Compound & Symmetry & Functional & Shear modulus [GPa] & Young's modulus [GPa] \\
\hline
NiO4Zn2 & No. 65 & r²SCAN & 47 & 128 \\